DFT results

amorphous phase of In-Ga-Zn-O with 4:2:3 cation stoichiometry, Zn atom (bonded to 4 O; to 5 O without the defect; 2.34 Å from the defect) at an O vacancy (charge +2; the missing O was bonded to 1 In, 1 Ga and 2 Zn; nearest metals Zn at 2.3 Å, Zn at 2.3 Å, Ga at 2.9 Å, Ga at 3.2 Å and In at 3.7 Å); HSE06 on r2SCAN geometries (remark: such values missed their lab check; a learned potential made the glass; includes a lasting rearrangement of the glass); ⁶⁷Zn quadrupolar coupling constant C_Q: 33.6 MHz
Si (elemental silicon), defect pair of a substitutional arsenic atom and a carbon interstitial (As$_{Si}$–C$_{i}$), total spin moment of 1 μB in the 0 charge state and 0 μB in the -1 charge state; DD-r2SCAN + one-dimensional multiphonon theory with HSE06 coupling (remark: it has rearranged away from the named sites; other routes probably dominate; such values missed their lab check badly, and real capture can be far faster); electron capture cross section by direct multiphonon emission at 300 K for the defect in charge state 0: 2.4e-16 cm²
HfO$_{2}$(-111) (monoclinic, fluorinated, 18.3 F/nm²), one impact of a neutral 15 eV Ar atom, perpendicular impact on a slab at 0 K, lateral offsets of 1.14 Å from F lying 1.0 Å above the uppermost host atom and 1.30 Å from Hf lying 0.5 Å below it, depth positive below that atom; r2SCAN molecular dynamics (remark: the total energy wasn't well conserved; one trajectory, not a mean); projectile KE after 1.3 fs: 15.02 eV; projectile KE after 8.9 fs: 14.92 eV; projectile KE after 16.7 fs: 13.82 eV; projectile KE after 25.1 fs: 9.61 eV; projectile KE after 35.6 fs: 6.12 eV; projectile KE after 52.1 fs: 0.99 eV
amorphous Ta2O5 with 4.7 OH per nm², reaction OH* + BuPO3H2 → O2P(OH)Bu* + H2O (BuPO3H2 = butylphosphonic acid), 1.27 nm² cell; optB88-vdW//r2SCAN+rVV10 (remark: r2SCAN+rVV10 missed its lab check on barriers; a higher saddle may lie on the way; a lower path may exist; one patch of a glass that a learned potential made; the slab has a lower form); ΔE‡ (from the adsorbed state): 0.11 eV; E$_{TS}$ − E(separated reactants): -2.14 eV
InEt3 adsorbed on bare amorphous InGaZnO4, molecular adsorption, coverage 0.86 nm⁻²; RPBE-D3//r2SCAN+rVV10 (remark: not checked against measurements; one small patch, and a learned potential made the glass; at best metastable, as a reacted form is lower in r2SCAN+rVV10); adsorption energy, negative when adsorption is favourable: -1.64 eV
clean Ge(001)-2×1, reaction Si2H6(g) → Si2H5* + H* (dissociative adsorption) at the two atoms of one dimer (bare Ge and bare Ge), 2.56 nm² cell; r2SCAN+rVV10 (remark: this method missed its lab check on barriers); transition-state energy relative to the adsorbed state: 0.49 eV; saddle-point energy relative to the separated reactants: -0.06 eV; reverse barrier height E$_{b}$,rev: 1.74 eV; energetic span of the reaction path (largest rise from any state to a later one): 0.49 eV
amorphous phase of In-Ga-Zn-O with 5:1:3 cation stoichiometry, O atom (bonded to 4 In; 3.32 Å from the defect) at interstitial H (charge -1; as a hydroxyl; nearest metals Zn at 2.4 Å, In at 2.5 Å, In at 2.6 Å, In at 2.9 Å and In at 3.1 Å); DFT-r2SCAN (remark: such values missed their lab check; a learned potential made the glass; it may ionize in a larger cell; metals trap two of the electrons, and in HSE06 such forms are almost never as stable as charge +1; includes a lasting rearrangement of the glass); ¹⁷O C_Q: -2.60 MHz; η$_{Q}$: 0.60
C–Tc pair (neutral atoms, isolated), collision: head-on, energy: CM frame, electronic state: lowest found; scalar-relativistic LDA (remark: not checked against measurements); distance of closest approach at 1000 eV: 0.4006 angstrom; distance of closest approach at 3000 eV: 0.2578 angstrom